DFT results

Crystal	System	Functional	Remark	Longest Al-C bond length within the adsorbate [Å]	C-H bond length within the adsorbate [Å]
adsorbed Al(CH3)2 on Al-terminated Al3Ta(110) carrying 17.2 pre-adsorbed F per nm²	1.4 nm² cell	rev-vdW-DF2	the surface itself rearranges; the layer rearranges into a lower form than its reference; may include a further rebuilding of the surface; the layer is metastable	1.95	1.10